Calculations on cubic manganese dioxide (Fd-3m) (element: Na) with the filling of voids (a learned potential's choice of filling) yield a Na atoms taken up per formula unit of 0.5.